Computed values

With GGA-PBEsol, we obtain for MgSiO3 [C2/m] (-1% biaxial strain in the (001) plane) an E_strained − E_unstrained of 1.825 meV/atom and a mean in-plane stress σ∥ (positive = tensile) of -2.981 GPa. With LDA, we obtain for MgZnO₂ [R3̄m, #166] ((0001) in-plane biaxial strain of -1%) an E_strained − E_unstrained of 2.279 meV/atom and a mean in-plane stress σ∥ (positive = tensile) of -4.026 GPa. With MACE-MPA-0 (machine-learned potential), we obtain for FeAg [R3̄m, #166] ((101̄0) in-plane biaxial strain of +0.8%) an E_strained − E_unstrained of 0.978 meV/atom and a mean in-plane stress σ∥ (positive = tensile) of 1.271 GPa. With GGA-PBE, we obtain for β-Ge3N4 [P63/m] (+0.5% biaxial strain in the (0001) plane) an E_strained − E_unstrained of 0.591 meV/atom and a mean in-plane stress σ∥ (positive = tensile) of 1.954 GPa. With GGA-PBEsol, we obtain for γ-Si₃N₄ ((001) biaxial strain, ε∥ = +2.4%, ε⊥ = 0) an E_strained − E_unstrained of 20.06 meV/atom and a mean in-plane stress σ∥ (positive = tensile) of 15.54 GPa. Calculations on Ga₅AlN₆ [Cm, #8] ((001) in-plane biaxial strain of -3.6%) with GFN1-xTB (tight binding) yield an E_strained − E_unstrained of 19.13 meV/atom and a mean in-plane stress σ∥ (positive = tensile) of -6.862 GPa. With PET-OMAD-S (machine-learned potential), we obtain for Ba₂TiZrO₆ [P4/mmm, #123] (-2% uniaxial strain parallel to [100]) an E_strained − E_unstrained of 4.370 meV/atom and a tension-positive uniaxial stress of -5.210 GPa. Calculations on SiO2 [P212121] (+1.5% biaxial strain in the (100) plane, other dimensions held) with non-SCC DFTB (tight binding) yield an E_strained − E_unstrained of 1.404 meV/atom and a mean in-plane stress σ∥ (positive = tensile) of 1.093 GPa. Calculations on ZnHgSSe [Pmm2, #25] ((001) in-plane biaxial strain of -1.5%) with Stillinger-Weber (force field) yield an E_strained − E_unstrained of 2.688 meV/atom and a mean in-plane stress σ∥ (positive = tensile) of -1.199 GPa. Calculations on Cd₄SSe₂Te [P3m1, #156] ((0001) in-plane biaxial strain of +0.75%) with Stillinger-Weber (force field) yield an E_strained − E_unstrained of 1.010 meV/atom and a mean in-plane stress σ∥ (positive = tensile) of 0.753 GPa. Calculations on cubic CsCdCl₃ [Pm3̄m, #221] ((001) in-plane biaxial strain of -1.5%) with r2SCAN+D3(BJ) yield an E_strained − E_unstrained of 3.790 meV/atom and a mean in-plane stress σ∥ (positive = tensile) of -1.256 GPa. With PBE+D3(BJ), we obtain for SrH₄O₃ [Pmc2₁, #26] ((100) biaxial strain, ε∥ = +1.6%, ε⊥ = 0) an E_strained − E_unstrained of 0.899 meV/atom and a mean in-plane stress σ∥ (positive = tensile) of 1.504 GPa. Calculations on Al5P2As3 [I-4m2] (+1% uniaxial strain along [100]) with MACE-MPA-0 (machine-learned potential) yield an E_strained − E_unstrained of 0.733 meV/atom and a tension-positive uniaxial stress of 1.054 GPa. Calculations on BaPb₃ [R3̄m, #166] ((0001) in-plane biaxial strain of -1.5%) with r²SCAN (remark: doubtful) yield an E_strained − E_unstrained of 3.520 meV/atom. With r2SCAN+rVV10, we obtain for Ge₄STe₃ [Pm, #6] ((010) in-plane biaxial strain of +1.5%) an E_strained − E_unstrained of 2.466 meV/atom and a mean in-plane stress σ∥ (positive = tensile) of 1.052 GPa. Calculations on a sheet of WMoTe₄ (+2% uniaxial strain along the shortest lattice vector, other dimensions fixed) with MACE-MPA-0 (machine-learned potential) yield an E_strained − E_unstrained of 2.915 meV/atom and an in-plane uniaxial stress (+ tensile, − compressive) of 1.247 N/m. Calculations on Hg₂STe [P4̄m2, #115] ((001) in-plane biaxial strain of -1%) with GGA-PBEsol yield an E_strained − E_unstrained of 0.786 meV/atom and a mean in-plane stress σ∥ (positive = tensile) of -0.426 GPa. With PET-OMAD-S (machine-learned potential), we obtain for HfTiCSi [Pmn2₁, #31] ((001) in-plane biaxial strain of -1.2%) an E_strained − E_unstrained of 5.126 meV/atom and a mean in-plane stress σ∥ (positive = tensile) of -5.300 GPa. With PET-MAD-S 1.6 (machine-learned potential), we obtain for Pb₂MgSe₂Te [P3̄m1, #164] (+2.4% uniaxial strain parallel to [0001]) an E_strained − E_unstrained of 2.850 meV/atom and a tension-positive uniaxial stress of 1.391 GPa. With rigid-ion Morse (force field), we obtain for GeSi₂O₆ [C222, #21] ([010] axis strained by +3%, remaining dimensions unchanged) an E_strained − E_unstrained of 7.475 meV/atom and a tension-positive uniaxial stress of 5.357 GPa. Calculations on In₃GaTe₄ [I422, #97] ((110) in-plane biaxial strain of +1.5%) with LDA yield an E_strained − E_unstrained of 2.836 meV/atom and a mean in-plane stress σ∥ (positive = tensile) of 0.978 GPa. Calculations on Pt₄TiSi₃ [Pm, #6] ((010) in-plane biaxial strain of -2.4%) with MACE-MPA-0 (machine-learned potential) yield an E_strained − E_unstrained of 5.135 meV/atom and a mean in-plane stress σ∥ (positive = tensile) of -2.303 GPa. With GGA-PBE, we obtain for BaGe [Cmcm, #63] (+1% uniaxial strain parallel to [001]) (remark: doubtful: it includes the strain energy of another functional's geometry) an E_strained − E_unstrained of -2.022 meV/atom. Calculations on Ga₂AlAs₃ [Imm2, #44] ((001) in-plane biaxial strain of +1.6%) with PET-OMat-S (machine-learned potential) yield an E_strained − E_unstrained of 3.841 meV/atom and a mean in-plane stress σ∥ (positive = tensile) of 1.592 GPa. Calculations on 3R-MoSe₂ [R3m, #160] ((0001) biaxial strain, ε∥ = +2%, ε⊥ = 0) with GFN1-xTB (tight binding) (remark: doubtful: it relaxed to a cell whose proportions differ from the given one's by over 8%) yield an E_strained − E_unstrained of 7.835 meV/atom and a mean in-plane stress σ∥ (positive = tensile) of 2.983 GPa. With GGA-PBE, we obtain for Ga₂AsBi [P3m1, #156] (-1% uniaxial strain parallel to [11̄00]) an E_strained − E_unstrained of 0.495 meV/atom and a tension-positive uniaxial stress of -0.617 GPa. Calculations on RbAlO₂ [Fd3̄m, #227] ((111) in-plane biaxial strain of +0.8%) with GGA-PBEsol yield an E_strained − E_unstrained of 1.273 meV/atom and a mean in-plane stress σ∥ (positive = tensile) of 1.694 GPa. With rev-vdW-DF2, we obtain for NbBr₄ [C2/m, #12] ((100) in-plane biaxial strain of +1.5%) an E_strained − E_unstrained of 1.562 meV/atom and a mean in-plane stress σ∥ (positive = tensile) of 0.601 GPa. With rigid-ion Morse (force field), we obtain for rutile SnO₂ [P4₂/mnm, #136] ((001) in-plane biaxial strain of +2%) an E_strained − E_unstrained of 11.71 meV/atom and a mean in-plane stress σ∥ (positive = tensile) of 7.599 GPa. Calculations on WTiO₄ [Cmmm, #65] ((010) in-plane biaxial strain of +2%) with GGA-PBEsol (remark: doubtful: it includes the strain energy of another functional's geometry) yield an E_strained − E_unstrained of 29.01 meV/atom. With PBE+D3(BJ), we obtain for ZrCl₄ [P2/c, #13] (under +0.75% shear between [010] and [001]) an E_strained − E_unstrained of 0.049 meV/atom and a shear stress τ of 0.073 GPa. With GGA-PBE, we obtain for SnGe₂Si₇ [R3m, #160] ((0001) in-plane biaxial strain of +0.75%) an E_strained − E_unstrained of 1.312 meV/atom and a mean in-plane stress σ∥ (positive = tensile) of 1.292 GPa.